DFT results

## WMo2(100) surface (space group Fmmm), thickness t = 6.3 Å
PBEsol results
computed electronic band gap: 0.00 eV

## NaCrSe2, film, in (11-20) orientation,, thickness ≈ 8 Å, indices referred to the ordered cell, Ag substituted for the outermost Na
HSE06 results
computed electronic band gap: 0.89 eV

## HfZrSe4 (space group C2/m), isolated sheet, 1-layer
HSE06 results
computed electronic band gap: 1.06 eV

## V2CN (space group P4/mmm), (110) surface, 6.2 Å film
r²SCAN results
computed electronic band gap: 0.00 eV

## In3AlN4 (space group Pm)
PBEsol results
computed electronic band gap: 0.35 eV

## Hf2ZrSTe3Se2 (space group Cm)
r²SCAN+D3(BJ) results
computed electronic band gap: 0.00 eV

## thortveitite (scandium pyrosilicate), (110) surface plane, thickness t = 5.1 Å
PBE results
computed electronic band gap: 3.73 eV

## Ge2N2O (space group Cmc21)
HSE06@PBE results
computed electronic band gap: 4.00 eV